* SmRhSi3 (I4mm, No. 107): DFT (r2SCAN) CIELAB lightness 79, CIE 1976 a* coordinate 1, b* coordinate in CIELAB colour space 2, C*ab 2
* HfCo3Si2 (P6/mmm, No. 191): DFT (r2SCAN) CIELAB lightness 76, CIE 1976 a* coordinate 1, b* coordinate in CIELAB colour space -1, C*ab 2
* VMo2B4 (Immm, No. 71): DFT (r2SCAN) CIELAB lightness 79, CIE 1976 a* coordinate 2, b* coordinate in CIELAB colour space 9, C*ab 9
* ordered Ba2.5Sr0.5As2 (Immm, No. 71): r²SCAN+rVV10 CIELAB lightness 64, CIE 1976 a* coordinate -2, b* coordinate in CIELAB colour space -2, C*ab 3